Calculated properties

Within r2SCAN with spin–orbit coupling, WRh3 (P63/mmc) (remark: not checked against measurements) is found to have an a-axis ρ₀λ figure of merit in the constant-mean-free-path approximation of 11.8 ×10⁻¹⁶ Ω m², a ρ₀λ product along c (constant mean free path approximation) of 8.56 ×10⁻¹⁶ Ω m² and a direction-averaged ρ₀λ product (constant mean free path approximation) of 10.5 ×10⁻¹⁶ Ω m².